Simulation summary

Q: What does DFT-LDA give for NbRhCo4 (space group F-43m)?
A: The average DOS within approximately ±0.2 eV of the Fermi level is 1.734 states/eV per atom, the spin polarization around the Fermi energy is -58.30 % and the largest local spin magnetic moment μ_spin is 1.263 μB.

Task: estimate the DFT (PBEsol) result for FeMn3Ti2 (space group R-3m).
Answer: average DOS within approximately ±0.2 eV of the Fermi level 1.088 states/eV per atom, spin polarization around the Fermi energy -7.29 %, G_H 79.36 GPa, polycrystalline Young's modulus (Hill) 212.3 GPa, single-crystal elastic constant C11 317.6 GPa and single-crystal elastic constant C12 172.0 GPa

Task: estimate the HSE03 result for TiSc2N (space group Immm).
Answer: average DOS within approximately ±0.2 eV of the Fermi level 0.507 states/eV per atom and mean Fermi velocity ⟨v_F⟩ 3.371 10⁵ m/s

Q: What does vdW-DF3-opt2 give for WTa5 (space group P-3m1)?
A: The average DOS within approximately ±0.2 eV of the Fermi level is 1.140 states/eV per atom.

Q: What does HSE12 give for Rh3Ti5 (space group Im-3m)?
A: The average DOS within approximately ±0.2 eV of the Fermi level is 0.847 states/eV per atom.

Q: What does PBEsol+SOC give for Ni3Mo (space group I4/mmm) (on the lattice of MoPt3)?
A: The average DOS within approximately ±0.2 eV of the Fermi level is 1.127 states/eV per atom and the largest local spin magnetic moment μ_spin is 0.002 μB.

Q: What does WC give for Sn2Pd (space group Fm-3m)?
A: The average DOS within approximately ±0.2 eV of the Fermi level is 0.400 states/eV per atom and the mean Fermi velocity ⟨v_F⟩ is 9.506 10⁵ m/s.

Task: estimate the HSE06 hybrid DFT result for Sn2Cu2Pd (space group P-6m2).
Answer: average DOS within approximately ±0.2 eV of the Fermi level 0.213 states/eV per atom